First-principles data

Compound	Space group	System	Functional	Remark	E_form [eV]
MgHf2C	P6_3/mmc, #194	neutral Hf vacancy (V_Hf), 32-atom cell, from the pure elements	HSE06 hybrid DFT	doubtful: it includes the strain energy of another functional's geometry	4.69
ordered W0.75Mo0.25S0.75Se1.25	P3m1, #156	neutral Se vacancy (V_Se) (site 5 of 5), 36-atom cell, from the pure elements	DFT-LDA	doubtful: it includes the strain energy of another functional's geometry	3.10
Sr2IrNi	R3m, #160	neutral Sr vacancy (V_Sr) (site 2 of 2), 28-atom cell, from the pure elements	DFT (PBEsol)	-	2.99
CoNi5S8	I-4m2, #119	neutral S interstitial (S_i), 28-atom cell, from the pure elements	vdW-DF2	doubtful: it includes the strain energy of another functional's geometry	4.69
Mg5AgIn4	P4/mmm	neutral In vacancy (site 2 of 2), 40-atom cell, from the pure elements	PET-OMAD-S (machine-learned potential)	-	0.86
magnesium sulphide	Pmmn, #59	neutral S interstitial (S_i), 72-atom cell, S-rich	r²SCAN+D4	-	0.42
ScFe5Ga7	Cm, #8	neutral Sc-on-Ga antisite defect (Sc_Ga) (next to 5 Fe, 5 Ga and 2 Sc), 26-atom cell, from the pure elements	DFT (PBEsol)	-	0.28
Al6PAs5	C222, #21	neutral As vacancy (V_As) (site 3 of 3), 48-atom cell, from the pure elements	r²SCAN+D3(BJ)	doubtful: it includes the strain energy of another functional's geometry	4.68
Ba2Cu4SnSb3	P-4m2, #115	neutral Sb vacancy (V_Sb) (5-fold site), 30-atom cell, from the pure elements	PET-OMAD-S (machine-learned potential)	-	2.58
Ca2Ir4ZnP3	P-4m2, #115	neutral Ca interstitial (Ca_i), 30-atom cell, from the pure elements	DFT (PBEsol)	-	3.51
SrRhAuGa2	P4/nmm	neutral Rh-on-Au antisite, 30-atom cell, from the pure elements	r²SCAN+SOC	doubtful: it includes the strain energy of another functional's geometry	-0.01
ordered Hf0.25Zr0.25Ti0.5N	R-3m, #166	neutral N vacancy (V_N) (next to 3 Ti and 3 Zr), 32-atom cell, from the pure elements	r2SCAN meta-GGA	-	3.28